Computed values

| compound | space group | functional | bulk modulus [GPa] |
|---|---|---|---|
| Mg₂PAs₃ | Cmc2₁ | DFT (PBEsol) | 52 |